- OH-terminated amorphous HfO<sub>2</sub> (6.7 OH nm⁻²), reaction O-H* + Hf(OtBu)4 → O-Hf(OtBu)3* + tBuOH (Hf(OtBu)4 = tetrakis(tert-butoxo)hafnium) at a full inhibitor layer of (dimethylamino)trimethylsilane (bound by SiMe3(NMe2) + H* → SiC3H9* + C2H7N; 2.5 per nm²), less one molecule per cell,, surface cell area 1.19 nm², p = 10 Pa: transition-state theory on HSE06-D3(BJ)//r2SCAN+rVV10 (remark: not checked against measurements; crowded by its periodic images; one patch of a glass that a learned potential made; with estimated vibrations) log10(net TOF / s⁻¹) at 150 °C, without competing reactions -9.2, log10(net TOF / s⁻¹) at 250 °C, without competing reactions -8.7, log10(net TOF / s⁻¹) at 350 °C, without competing reactions -8.4
- dried amorphous SiO<sub>2</sub> surface exposing strained Si sites (free OH density 1.4 nm⁻²), reaction O-H* + Hf(NMe2)4 → O-Hf(NMe2)3* + HNMe2 (Hf(NMe2)4 = tetrakis(dimethylamido)hafnium) at a full inhibitor layer of butanethiol (bound by BuSH → C4H9S* + H*; 0.7 per nm²), surface cell area 1.45 nm², p = 10 Pa: transition-state theory on HSE06-D3(BJ)//r2SCAN+rVV10 (remark: not checked against measurements; from a constrained structure, not a true saddle; one patch of a glass that a learned potential made; the slab has a lower form; with estimated vibrations) log10(net TOF / s⁻¹) at 150 °C, without competing reactions 0.0, log10(net TOF / s⁻¹) at 250 °C, without competing reactions 1.5, log10(net TOF / s⁻¹) at 350 °C, without competing reactions 0.1